Calculated properties

1. SnGeO4 [P-421m, No. 113]: r2SCAN+rVV10 density 6.68 g/cm³, formation energy ΔE_cp relative to the most competing phases 40 meV atom⁻¹, cohesive energy 5.04 eV per atom
2. intermetallic HfFeAl5 [P4/mmm, No. 123]: r2SCAN, from the Fermi surface mean plasma energy ħω_p 3.63 eV
3. intermetallic V6MnGa [P4/mmm, No. 123]: r²SCAN mean surface energy of the equilibrium morphology 2.25 J/m², Wulff shape flatness 1.06, Wulff shape elongation 1, equilibrium morphology sphericity 0.96, energy of formation for a particle 5 nanometres in size 0.122 eV per atom
4. B33 ZrAl: r²SCAN Wulff shape elongation 1.09, Wulff shape flatness 1, surface area fraction of the dominant form on the equilibrium crystal shape 40.3 %, mean surface energy of the equilibrium morphology 1.84 J/m², energy of formation for a particle 5 nanometres in size -0.236 eV per atom, equilibrium morphology sphericity 0.96
5. lithium rhodium carbide (Li2Rh2C) [P4/mmm, No. 123]: r2SCAN+rVV10 net magnetization 0.0 μB/atom
6. intermetallic MnPt6Cu [Fm-3m, No. 225]: r²SCAN ΔH_f -0.3 eV per atom
7. Hf3GaN [Cmcm], (130) surface: RPBE E_ads(H) from RPBE -1.13 eV
8. AgCuCdSiTe4 [I-4, No. 82]: a search for surface states (r2SCAN+rVV10) (remark: may differ on a face or cut of like energy) theoretical surface electronic gap from a semilocal exchange-correlation functional 0.51 eV